Task: estimate the optB88-vdW//rev-vdW-DF2 result for Si(CH₃)₂* dissociation into SiCH₃* and CH₃* on Mo(110) (remark: the same calculation in rev-vdW-DF2 missed its lab check).
Answer: activation energy from the adsorbed reactant 0.25 eV

Q: What does r2SCAN+rVV10//rev-vdW-DF2 give for the reaction CCHCHCHCCHCHC* → CCHCHCHC* + CHCHC* on Rh(111) (remark: the same calculation in rev-vdW-DF2 missed its lab check; the slab's lower magnetic state isn't used)?
A: The activation energy from the adsorbed reactant is 1.37 eV.

Task: estimate the rev-vdW-DF2 result for the surface reaction SiHOC(CF<sub>3</sub>)(CHC(CF<sub>3</sub>)(O))(ads) → hfac(ads) + SiH(ads) on Ir(211) (hfac: hexafluoroacetylacetonate) (remark: this method missed its lab check).
Answer: activation energy from the adsorbed reactant 0.68 eV

Q: What does optB88-vdW//rev-vdW-DF2 give for the reaction CNH2* → CNH* + H* on Ru(10-15) (remark: the same calculation in rev-vdW-DF2 missed its lab check)?
A: The activation energy from the adsorbed reactant is 0.83 eV.

Task: estimate the r2SCAN+rVV10//rev-vdW-DF2 result for SiIN(CH<sub>3</sub>)<sub>2</sub>(ads) → N(CH<sub>3</sub>)<sub>2</sub>(ads) + SiI(ads) on hexagonal MoSi<sub>2</sub>(10-11) (Si termination) (remark: the same calculation in rev-vdW-DF2 missed its lab check).
Answer: activation energy from the adsorbed reactant 0.60 eV

Q: What does optB88-vdW//rev-vdW-DF2 give for *SiH<sub>3</sub>CH<sub>3</sub> → *SiH<sub>2</sub>CH<sub>3</sub> + *H on NiSi<sub>2</sub>(111) (Si-terminated) (remark: the same calculation in rev-vdW-DF2 missed its lab check)?
A: The activation energy from the adsorbed reactant is 0.81 eV and the transition-state energy referenced to the vapor-phase reactant is 0.47 eV.

Q: What does r2SCAN+rVV10//rev-vdW-DF2 give for the surface reaction Ti(CH<sub>3</sub>C(CH<sub>2</sub>)CH<sub>3</sub>)F<sub>3</sub>(ads) → TiF<sub>3</sub>(ads) + CH<sub>3</sub>C(CH<sub>2</sub>)CH<sub>3</sub>(ads) on Al-terminated γ-TiAl(110) (remark: the same calculation in rev-vdW-DF2 missed its lab check; the slab's lower magnetic state isn't used)?
A: The activation energy from the adsorbed reactant is 1.00 eV.

Q: What does r2SCAN+rVV10//rev-vdW-DF2 give for the dissociation of adsorbed SiClCH₃ into adsorbed CH₃ and adsorbed SiCl on the Ru/Si-terminated (110) surface of CsCl-type RuSi (remark: the same calculation in rev-vdW-DF2 missed its lab check)?
A: The activation energy from the adsorbed reactant is 1.23 eV.

Task: estimate the RPBE//rev-vdW-DF2 result for the reaction SiBrI2* → SiBrI* + I* on Si-terminated NbSi2(10-12).
Answer: activation energy from the adsorbed reactant 0.09 eV

Q: What does optB88-vdW//rev-vdW-DF2 give for Al(C<sub>2</sub>H<sub>5</sub>)* → Al* + C<sub>2</sub>H<sub>5</sub>* on the Al/Rh-terminated RhAl(110) surface (remark: the same calculation in rev-vdW-DF2 missed its lab check)?
A: The activation energy from the adsorbed reactant is 1.38 eV.

Task: estimate the r2SCAN+rVV10//rev-vdW-DF2 result for the reaction AlCpI* → AlI* + (Cp)* on Al-terminated Al3Ti(110) (remark: the same calculation in rev-vdW-DF2 missed its lab check).
Answer: activation energy from the adsorbed reactant 0.59 eV